Calculated properties

Calculations on Na4CdUO6 in C2/m with r2SCAN yield a non-SOC r2SCAN band gap of 2.26 eV. Calculations on LaRhZnIn3 in Pmma with r2SCAN yield an EFG tensor eigenvalue Vzz for La of 5.92 ×10²¹ V/m², a lanthanum electric field gradient (EFG) asymmetry parameter of 0.95, a magnitude of CQ(La) of 29.5 MHz, a highest NQR transition frequency for La of 5.71 MHz, an EFG tensor eigenvalue Vzz for Rh of -1.35 ×10²¹ V/m² and a rhodium electric field gradient (EFG) asymmetry parameter of 0.99. With r2SCAN, we obtain for ScCu2Ga2 in Immm a density of states at the Fermi energy of 0.33 per eV per atom. With r2SCAN, we obtain for BaB4O6F2 in Cc a n(Ba 5p) per atom summed over filled states of 6.0, a mean energy of the filled barium 5p states measured from the valence band edge of -9.88 eV, a n(B 2p) per atom summed over filled states of 1.0, a mean energy of the filled boron 2p states measured from the valence band edge of -5.01 eV, a n(O 2p) per atom summed over filled states of 5.0 and a mean energy of the filled oxygen 2p states measured from the valence band edge of -2.89 eV. With r2SCAN, we obtain for NdAgSn in P63mc a n(Sn 5p) per atom summed over filled states of 3.2 and a mean energy of the filled tin 5p states measured from the Fermi level of -2.28 eV. Calculations on ordered Ba0.5Ca0.5Zn in Pmc21 with r2SCAN yield an EFG tensor eigenvalue Vzz for Ba of -9.86 ×10²¹ V/m², a barium electric field gradient (EFG) asymmetry parameter of 0.05, a magnitude of CQ(Ba) of 56.3 MHz, a highest NQR transition frequency for Ba of 28.1 MHz, an EFG tensor eigenvalue Vzz for Ca of -3.02 ×10²¹ V/m² and a calcium electric field gradient (EFG) asymmetry parameter of 0.99. Calculations on CsRbPaBr6 in P-31c with r2SCAN+rVV10 yield a mean energy of the filled protactinium 5f states measured from the valence band edge of -1.31 eV, a n(Br 4p) per atom summed over filled states of 5.4 and a mean energy of the filled bromine 4p states measured from the valence band edge of -3.33 eV. With r2SCAN, we obtain for YPd2Pt3 in P6/mmm a CIELAB lightness L* of 83, a colour parameter a* of 0.00, a CIELAB b* of 3 and a CIELAB chroma C* of 3. With r2SCAN, we obtain for ordered Sr0.5Ca0.5Au3 in Pm-3 a CIELAB lightness L* of 70, a colour parameter a* of 4, a CIELAB b* of -4 and a CIELAB chroma C* of 6. Calculations on CuTiF6 in P-1 with r2SCAN yield a band gap pressure coefficient of -26.3 meV/GPa, a calculated dE_g/d ln V of 0.50 eV, a calculated direct-gap volume deformation potential aV of 0.50 eV, a volume scaling exponent of the magnetic moment of -0.03 and a bulk modulus (K) of 18.9 GPa. With r2SCAN, we obtain for Ti5NbC3 in C2/m an ε2 at 0.5 eV excluding the intraband (Drude) term of 28, an ε2 at 0.75 eV excluding the intraband (Drude) term of 23, an ε2 at 1 eV excluding the intraband (Drude) term of 23, an ε2 at 1.25 eV excluding the intraband (Drude) term of 21, an ε2 at 1.5 eV excluding the intraband (Drude) term of 18 and an ε2 at 2 eV excluding the intraband (Drude) term of 15. Calculations on LiRuIrSi in F-43m with HSE06 yield a calculated VBM–CBM gap of 0.00 eV. Calculations on C10H9BrO2 in P-1 with r2SCAN + SOC yield a spin splitting of the valence band of 0.00 meV, a linear-in-k valence-band spin-splitting parameter of 0.00 eV Å, a spin splitting of the conduction band of 0.00 meV and a conduction-band spin-splitting coefficient α of 0.00 eV Å. With r2SCAN+rVV10, we obtain for C10H15Br2N3Zn in P-1 a CBM effective mass of 4.50 m₀. Calculations on Rb2KIrF6 in Fm-3m with r2SCAN shifted to the HSE06 gap + SOC yield an optical absorption edge at 10 μm⁻¹ (direct transitions only) of 9.23 eV, a direct optical absorption coefficient α at λ = 589 nm of 0.00 per μm and a limiting efficiency of a 0.5-micrometre-thick solar cell based on the direct absorption spectrum of 0.0 %. Calculations on Ca5PuN4 in C2/m with r2SCAN yield an E(VB) − E(VB−1) in the spin channel of the valence-band maximum of 0.03 eV. Calculations on Mg3Ta6O11 in P-3m1 with r2SCAN yield a bulk modulus of 204 GPa. With r2SCAN+U, we obtain for BaAg2NiF6 in P21/c a n(F 2p) per atom summed over filled states of 5.8 and a mean energy of the filled fluorine 2p states measured from the valence band edge of -3.51 eV. With r2SCAN, we obtain for La2CoPtN in P4/mmm a mean atomic spin moment of cobalt including its induced spin density of 1.33 μ_B. With r2SCAN, we obtain for CaMg2MoN4 in Pmn21 a bulk modulus of 115 GPa. Calculations on Pd2PtSn in F-43m with r2SCAN yield a 4d-projected local density of states at the Fermi level per eV per palladium atom of 0.30, a 5d-projected local density of states at the Fermi level per eV per platinum atom of 0.34, a 5s-projected local density of states at the Fermi level per eV per tin atom of 0.063 and a 5p-projected local density of states at the Fermi level per eV per tin atom of 0.38. With r2SCAN, we obtain for Y5AuZn2 in I4/mcm an ε2 at 0.5 eV excluding the intraband (Drude) term of 89, an ε2 at 0.75 eV excluding the intraband (Drude) term of 51, an ε2 at 1 eV excluding the intraband (Drude) term of 41, an ε2 at 1.25 eV excluding the intraband (Drude) term of 36, an ε2 at 1.5 eV excluding the intraband (Drude) term of 27 and an ε2 at 2 eV excluding the intraband (Drude) term of 12. Calculations on MnPt9Ge2 in P4/mmm with r2SCAN + SOC yield an orbital magnetic moment of manganese with spins along the a axis of 0.016 μ_B and an orbital moment μL of Mn for spins parallel to the c axis of 0.019 μ_B. With r2SCAN, we obtain for BaY2Si3O10 in P21/m a mean Ba Bader volume of 25.1 Å3, a mean Y Bader volume of 12.7 Å3, a mean Si Bader volume of 2.8 Å3 and a mean O Bader volume of 15.9 Å3.